Simulation summary

When cubic intermetallic ZrAuIn (F-43m) is calculated with optB88-vdW (remark: doubtful: it includes the strain energy of another functional's geometry), the E_form is -0.51 eV/atom. We ran PET-MAD-S 1.6 (machine-learned potential) on cubic Sc6SnGeN (F-43m) and found that its atomic volume is 19.2 Å3/atom.